{"compound": "Fe₃Al₂Si₃", "space_group": "P-1", "system": "neutral Fe vacancy defect (VFe)", "method": "r²SCAN with the RPA's correction", "V_Fe formation energy (RPA-corrected) [eV]": 1.85}